## (0001)-oriented rhombohedral intermetallic Ba6Sr8Ca surface in R-3, No. 148, 8.5-Å-thick slab
sX-LDA results
work function: 2.6 eV

## orthorhombic intermetallic Ta4Mo3Ir in Pmmm, No. 47, neutral vacancy on the Ir sublattice (V_Ir), vs. pure elements, 32 atoms/cell
r²SCAN+SOC results
remark: doubtful: it includes the strain energy of another functional's geometry
defect formation energy: 3.6 eV